Within r2SCAN+rVV10, BaAgAsSe3 in C2/m is found to have a m*h,b of 0.86 m_0, a hole effective mass along a direction 9° from [10−1] of 1.3 m_0 and a hole effective mass along a direction 3° from [101] of 2.3 m_0.
Pb2Pt3O8 in C2/m, No. 12 was studied in r2SCAN+rVV10, where its hole effective mass along the a axis equals 0.77 m_0, its effective mass of holes along c* equals 2.5 m_0 and its m*h,b equals 5.3 m_0.
Sn2SeS3 in Cm, No. 8 was studied in r2SCAN+rVV10, where its m*h,b equals 0.29 m_0, its hole effective mass along a direction 30° from [101] equals 2.8 m_0 and its hole effective mass along a direction 13° from [10−1] equals 12 m_0.
PS2 in P21, No. 4 was studied in r2SCAN+rVV10, where its m*h,b equals 0.93 m_0, its hole effective mass along a direction 2° from [101] equals 1.1 m_0 and its hole effective mass along a direction 5° from [10−1] equals 5.4 m_0.